First-principles data

At the r2SCAN+rVV10 level, orthorhombic Ba₁₁Sb₁₀ (space group Immm) shows a bulk modulus of 32 GPa.
At the r2SCAN level, orthorhombic Y₅Si₂As₂ (space group Cmce) shows a bulk modulus of 77 GPa.
According to r2SCAN, tetragonal Sc₅ZrPd₄ (space group P4/mmm) has a bulk modulus of 104 GPa.
According to r2SCAN+rVV10, tetragonal Ca₈BiSb₅ (space group I4̄) has a bulk modulus of 42 GPa.
According to r2SCAN, tetragonal YCuAuSi₂ (space group I4̄m2) has a bulk modulus of 127 GPa.
According to r2SCAN, cubic La₆Mg₂CO (space group Fm3̄m) has a bulk modulus of 54 GPa.
According to r2SCAN, Zn2NBr (space group Pna21) has a bulk modulus of 50 GPa.
At the r2SCAN+rVV10 level, rhombohedral Te₂Se (space group R3m) shows a bulk modulus of 28 GPa.
According to r2SCAN, Sc6As2TeSe3 (space group C2/m) has a bulk modulus of 81 GPa.
According to r2SCAN, monoclinic NaCrP₂S₆ (space group P2₁/c) has a bulk modulus of 17 GPa.
According to r2SCAN, Ca₃Ga₂Si₃O₁₂ garnet has a bulk modulus of 164 GPa.
According to r2SCAN+rVV10, monoclinic Ba₃Sr₂CaTe₆ (space group C2/m) has a bulk modulus of 35 GPa.